m-hafnium dioxide, (Zr_Hf + Hᵢ) complex, net spin 1 μB at charge 0 and 0 μB at charge -1, in a metastable form at charge -1 by r²SCAN (remark: one charge is never the lowest (negative U); one charge would lose its carrier to a band; the host also self-traps holes; such values missed their lab check) => spectral width of the emission at T = 0 K (h⁺ capture, initial q = -1) 0.46 eV